Formula & Symmetry & Case & Theory & Computed smallest direct gap [eV] & experiment \\
\hline
Mo4S7Se & Cm, no. 8 & +1.5% [010] uniaxial strain & r²SCAN+D3(BJ) & 1.472 & - \\
B3 AgCl & - & +3% [110] uniaxial strain & PBE & 1.258 & unstrained AgCl (phase not stated): smallest direct gap 5.46 eV (4.2 K, exciton peak plus binding energy, optical absorption) \\
SSeTi & P3m1, no. 156 & in the HfSSe lattice & PBEsol & 0.238 & - \\
NbO5Ta & P2/m, no. 10 & (010) in-plane biaxial strain of -1% & PBEsol & 1.853 & - \\
Li2SrNb2O7 & Cmcm & -1.5% biaxial strain in the (001) plane & vdW-DF2 & 1.771 & - \\
rutile (O2Ti) & - & (001) in-plane biaxial strain of -0.75% & PBE0 & 4.019 & unstrained O2Ti (rutile, P42/mnm): smallest direct gap 3.2 eV \\
β-NaS & - & (0001) in-plane biaxial strain of -0.5% & HSE06@PBE & 2.339 & - \\
La2NbO8Ta & P2, no. 3 & - & PBEsol & 3.693 & - \\
F3Lu & P-3m1, no. 164 & P = 12 GPa & HSE06@PBE & 10.31 & - \\
KLaMg2O4 & P4/mmm & +1.5% biaxial strain in the (001) plane & PBE & 1.260 & - \\
rock-salt MgS & Fm-3m, no. 225 & - & PBEsol & 3.699 & - \\
Cd2MgS3 & P63mc, no. 186 & P = 6 GPa & TPSS & 2.015 & - \\